Computed values

crystal; space group; case; theory; remark; substitution energy E_sub [eV]
monoclinic PdTe2O5; C2/c, No. 15; Nb dopant on a Te site, on 1 of 8 sublattice sites; GGA-PBEsol; doubtful: it relaxed to a cell whose proportions differ from the given one's by over 8%; -4.3